TiZn2Ge [P4/mmm] was studied in r²SCAN, where its modulus of elasticity in shear equals 70.2 GPa, its Young's modulus (Y) equals 176 GPa, its Poisson ratio (ν) equals 0.25, its crystallographic density Dx equals 7.10 g cm⁻³, its B equals 117 GPa and its A^U equals 0.03.
Within r²SCAN, NbMoPt6 [Pmm2] is found to have a modulus of elasticity in shear of 101 GPa, a Young's modulus (Y) of 270 GPa, a Poisson ratio (ν) of 0.34, a crystallographic density Dx of 18.3 g cm⁻³, a B of 280 GPa and an A^U of 0.54.